First-principles data

O (interstitial) at a grain boundary in RuAl (CsCl prototype, asymmetric Σ75, (3 -4 0)/(2 -11 10), 52.2°), stability rank 90 (of 127 sites, from the most stable down) by ML interatomic potential, 0.75 solute atoms per nm² of area by LAK + Landauer transport (remark: the same calculation in r2SCAN missed its lab check on pure metals' clean boundaries) => excess specific resistance relative to the clean boundary 0.311 fΩ m², area-normalized resistance 1.72 fΩ m², average electron reflection coefficient, incident from the (3 -4 0) grain 70.0 %, average electron reflection coefficient, incident from the (2 -11 10) grain 70.1 %, ballistic Landauer conductance per unit area 0.4062 ×10¹⁵ S/m²
oxygen at a Σ7 (321)[-111] symmetrical tilt grain boundary in body-centered cubic molybdenum, at interstitial sites, 1.08 atoms nm⁻² of solute by PBEsol + Landauer transport (remark: the same calculation in r2SCAN missed its lab check on pure metals' clean boundaries; may not be converged) => excess specific resistance relative to the clean boundary 0.038 fΩ m², area-normalized resistance 0.776 fΩ m², 1 − T̄ (T̄ = mean electron transmission probability) 48.9 %, ballistic Landauer conductance per unit area 0.6298 ×10¹⁵ S/m²
S at the asymmetric 52.2° grain boundary (3 -4 0)/(2 -11 10) (Σ75) in CsCl-type NiAl, lowest arrangement found, 3.25 solute atoms per nm² by LAK + Landauer transport (remark: the same calculation in r2SCAN missed its lab check on pure metals' clean boundaries; the solute changed the boundary's structure; may not be converged) => excess specific resistance relative to the clean boundary 0.266 fΩ m², area-normalized resistance 1.04 fΩ m², average electron reflection coefficient, incident from the (3 -4 0) grain 51.5 %, average electron reflection coefficient, incident from the (2 -11 10) grain 52.1 %, ballistic Landauer conductance per unit area 0.4964 ×10¹⁵ S/m²
Co on the Sc site at the Σ5 (210)[001] symmetric tilt grain boundary of L1_2 Al<sub>3</sub>Sc, boundary loaded with 0.89 solute atoms per nm² by LAK + Landauer transport (remark: the same calculation in r2SCAN missed its lab check on pure metals' clean boundaries; may not be converged) => excess specific resistance relative to the clean boundary 0.5 fΩ m², area-normalized resistance 2.06 fΩ m², 1 − T̄ (T̄ = mean electron transmission probability) 54.2 %, ballistic Landauer conductance per unit area 0.2633 ×10¹⁵ S/m²
fluorine impurity at the Σ5 (310)[001] symmetric tilt boundary in fcc copper, on Cu sites, solute coverage 2.47 atoms/nm² by r2SCAN + Landauer transport (remark: this method missed its lab check on pure metals' clean boundaries) => excess specific resistance relative to the clean boundary 0.235 fΩ m², area-normalized resistance 0.388 fΩ m², 1 − T̄ (T̄ = mean electron transmission probability) 30.8 %, ballistic Landauer conductance per unit area 0.7921 ×10¹⁵ S/m²
Mn guest atoms at the symmetric (11-23)[1-100] tilt boundary of hcp Ru, on Ru sites, solute coverage 3.63 atoms/nm² by PBEsol + Landauer transport (remark: the same calculation in r2SCAN missed its lab check on pure metals' clean boundaries; what a magnetic solute adds depends strongly on the functional; may not be converged) => excess specific resistance relative to the clean boundary -0.020 fΩ m², area-normalized resistance 0.628 fΩ m², 1 − T̄ (T̄ = mean electron transmission probability) 52.1 %, ballistic Landauer conductance per unit area 0.8293 ×10¹⁵ S/m²
sulfur impurity at the Σ5 (210)[001] symmetric tilt boundary in fcc iridium, on Ir sites, solute coverage 6.05 atoms/nm² by r2SCAN + Landauer transport (remark: this method missed its lab check on pure metals' clean boundaries; may not be converged) => excess specific resistance relative to the clean boundary 0.456 fΩ m², area-normalized resistance 0.912 fΩ m², 1 − T̄ (T̄ = mean electron transmission probability) 65.1 %, ballistic Landauer conductance per unit area 0.7146 ×10¹⁵ S/m²
Al substituting for Si at the (112)[1-10] symmetric tilt grain boundary in C11b MoSi2, 1.22 solute atoms per nm² by PBEsol + Landauer transport (remark: the same calculation in r2SCAN missed its lab check on pure metals' clean boundaries; may not be converged; sensitive to the cell, as the crystal has few channels) => excess specific resistance relative to the clean boundary 2.6 fΩ m², area-normalized resistance 16.3 fΩ m², 1 − T̄ (T̄ = mean electron transmission probability) 70.1 %, ballistic Landauer conductance per unit area 0.04309 ×10¹⁵ S/m²